Relaxed structures from a DFT study of one Cl2 molecule on free-standing monolayer 1H-MoS2 with a vacancy of one Mo and all its six S neighbours

They can include metastable forms, forms that only their symmetry keeps from distorting, and reference structures, such as a clean host or a free molecule. Many lattices were held, and may come from another functional. Learned potentials proposed many of the starting structures, and made any amorphous part.

A sheet (2 Cl, 26 Mo and 48 S atoms, net moment 2 μB), relaxed in r2SCAN+rVV10:
76
Lattice="14.2902 8.2505 0 -14.2902 8.2505 0 0 0 17" pbc="T T F"
S 4.717 4.562 6.843
S -6.373 7.303 6.827
S -3.172 7.277 6.848
S 3.15 7.311 6.839
S 6.358 7.332 6.82
S 9.612 7.336 6.844
S -7.995 10.065 6.822
S -4.769 10.063 6.804
S -1.599 10.066 6.818
S 1.552 10.086 6.816
S 4.753 10.086 6.817
S -6.373 12.82 6.8
S 6.314 12.845 6.847
S -3.16 12.868 6.805
S 3.109 12.877 6.817
S -0.077 12.986 6.831
S 2.978 1.802 6.942
S -4.731 4.513 6.877
S 1.524 4.499 6.944
S -0.014 7.275 6.881
S -9.64 7.359 6.859
S 7.984 10.073 6.852
S -1.535 4.465 6.95
S 11.368 9.933 6.986
Mo 4.729 2.735 8.412
Mo -6.359 5.475 8.397
Mo -3.168 5.463 8.441
Mo 3.158 5.498 8.429
Mo 6.338 5.487 8.37
Mo -7.973 8.23 8.38
Mo -4.778 8.232 8.376
Mo -1.602 8.241 8.4
Mo 4.754 8.247 8.375
Mo 7.949 8.236 8.393
Mo 1.571 8.257 8.398
Mo 9.571 10.928 8.441
Mo -6.369 10.982 8.356
Mo -3.185 10.993 8.361
Mo -0.039 11.026 8.361
Mo 3.147 11.017 8.361
Mo 6.345 10.994 8.384
Mo -4.78 13.726 8.371
Mo 1.537 13.731 8.402
Mo -1.726 13.842 8.396
Mo 4.691 13.768 8.398
Mo -0.008 5.476 8.501
Mo 11.17 8.021 8.469
Mo -11.138 8.281 8.488
Mo -1.52 2.76 8.62
Mo 1.575 2.801 8.618
Cl 1.173 15.761 9.465
S -6.368 7.32 9.938
S 6.344 7.322 9.932
S -7.94 10.071 9.929
S -4.774 10.08 9.919
S -1.6 10.098 9.927
S 1.55 10.118 9.925
S 4.74 10.089 9.926
S -6.37 12.805 9.922
S 3.087 12.836 9.948
S 6.313 12.832 9.94
S -3.19 12.852 9.942
S -0.13 12.905 9.922
S -4.78 4.533 9.972
S 4.774 4.577 9.955
S -9.559 7.348 9.981
S -3.199 7.338 9.958
S 9.544 7.27 9.979
S -0.013 7.372 9.988
S 3.176 7.361 9.955
S 11.151 9.902 10.013
S 7.933 10.062 9.955
S -1.632 4.606 10.081
S 1.625 4.651 10.082
S -11.079 10.096 10.067
Cl 0.012 1.859 10.2

A sheet (2 Cl, 26 Mo and 48 S atoms, net moment 2 μB), relaxed in r2SCAN+rVV10:
76
Lattice="14.2902 8.2505 0 -14.2902 8.2505 0 0 0 17" pbc="T T F"
S -1.597 4.495 6.897
S 1.614 4.535 6.893
S 4.769 4.583 6.934
S -3.175 7.308 6.935
S 0.002 7.323 6.911
S 3.177 7.347 6.929
S 9.563 7.315 6.924
S 6.357 7.352 6.941
S 11.165 9.923 6.937
S -11.084 10.009 6.934
S -7.93 10.075 6.95
S -4.75 10.082 6.944
S -1.577 10.117 6.936
S 1.567 10.142 6.942
S -6.355 12.828 6.938
S -3.144 12.894 6.941
S -4.762 4.538 6.959
S -7.971 4.603 6.991
S -9.591 7.333 6.979
S -6.36 7.317 6.961
S 4.749 10.122 6.961
S 7.948 10.094 6.961
S 3.105 12.934 6.989
S -0.041 13.077 6.996
Cl 0.071 1.383 7.235
Mo -1.53 2.682 8.419
Mo 1.618 2.74 8.434
Mo 0.004 5.444 8.447
Mo 4.773 2.756 8.5
Mo -6.343 5.487 8.525
Mo -3.149 5.452 8.489
Mo 3.165 5.494 8.481
Mo 6.351 5.508 8.494
Mo 9.521 5.497 8.499
Mo 11.167 8.061 8.471
Mo -7.95 8.246 8.519
Mo -4.755 8.24 8.501
Mo -1.58 8.246 8.473
Mo 1.58 8.265 8.475
Mo 4.757 8.263 8.499
Mo 7.952 8.255 8.501
Mo 9.573 10.948 8.503
Mo -6.344 10.997 8.505
Mo -3.164 11.012 8.498
Mo 3.147 11.047 8.512
Mo 6.35 11.01 8.527
Mo -0.022 11.068 8.498
Mo -1.726 13.893 8.528
Mo -9.573 5.531 8.554
Mo -11.109 8.281 8.567
Mo 1.562 13.834 8.585
Cl -13.059 7.618 9.764
S -1.537 4.471 10.012
S 1.556 4.529 10.022
S 4.759 4.596 10.05
S -3.15 7.304 10.039
S 0.001 7.296 10.01
S 3.157 7.335 10.039
S 11.301 9.925 10.005
S -1.574 10.088 10.039
S 1.549 10.108 10.042
S 3.127 1.898 10.066
S -4.724 4.537 10.059
S -7.947 4.591 10.09
S 7.931 4.584 10.06
S -6.339 7.33 10.071
S 6.355 7.345 10.055
S 9.592 7.331 10.058
S -9.555 7.382 10.107
S -7.936 10.091 10.065
S -4.744 10.081 10.058
S 4.741 10.097 10.065
S 7.971 10.077 10.064
S -3.174 12.878 10.075
S 3.097 12.869 10.106
S -0.114 12.959 10.063

A sheet (2 Cl, 26 Mo and 48 S atoms, net moment 2 μB), relaxed in r2SCAN+rVV10:
76
Lattice="14.2902 8.2505 0 -14.2902 8.2505 0 0 0 17" pbc="T T F"
S 1.59 4.507 6.844
S -7.916 4.575 6.83
S -4.718 4.552 6.842
S 4.78 4.551 6.838
S -9.57 7.327 6.842
S -6.331 7.337 6.825
S -3.135 7.33 6.837
S 3.187 7.324 6.836
S -7.922 10.08 6.839
S 4.769 10.092 6.84
S -1.546 4.483 6.876
S 0.019 7.297 6.86
S 6.387 7.325 6.853
S 9.637 7.331 6.94
S -11.211 9.938 6.869
S 11.249 9.946 6.949
S -4.716 10.11 6.851
S -1.533 10.141 6.872
S 1.59 10.125 6.862
S 7.984 10.062 6.86
S -6.293 12.852 6.882
S -3.092 12.935 6.934
S 3.141 12.904 6.867
S 0.025 13.116 6.979
Mo -4.726 2.733 8.428
Mo 1.634 2.727 8.437
Mo 0.026 5.437 8.42
Mo -9.496 5.496 8.404
Mo -6.321 5.496 8.382
Mo -3.136 5.487 8.396
Mo 3.183 5.473 8.386
Mo 6.362 5.485 8.409
Mo -11.126 8.083 8.437
Mo -7.924 8.246 8.389
Mo -4.735 8.248 8.387
Mo 4.778 8.246 8.394
Mo 7.958 8.238 8.437
Mo -1.556 8.259 8.403
Mo 1.604 8.25 8.399
Mo -9.526 10.957 8.389
Mo -6.329 10.996 8.406
Mo -3.139 11.025 8.432
Mo 3.19 11.014 8.412
Mo 6.374 10.995 8.395
Mo 0.048 11.071 8.439
Mo -1.597 2.726 8.503
Mo -4.726 13.759 8.489
Mo 1.758 13.903 8.484
Mo 11.088 8.224 8.609
Mo -1.613 13.801 8.597
Cl 0.055 1.407 9.5
S 4.766 4.542 9.945
S -4.743 4.592 9.949
S -6.331 7.331 9.941
S -3.148 7.335 9.949
S 3.189 7.318 9.946
S -7.932 10.073 9.947
S 1.636 4.521 9.977
S -7.898 4.578 9.95
S -1.581 4.558 10
S -9.531 7.311 9.977
S 0.024 7.313 9.955
S 6.34 7.321 9.967
S -11.107 9.944 9.959
S -4.742 10.069 9.959
S -1.532 10.1 9.969
S 1.61 10.091 9.966
S 4.781 10.082 9.955
S 7.949 10.093 9.97
S -6.36 12.81 9.988
S 0.134 12.947 10.014
S 3.217 12.873 10.002
S -3.195 1.857 10.076
S 9.469 7.331 10.078
S -3.156 12.79 10.064
Cl 12.696 7.331 10.175
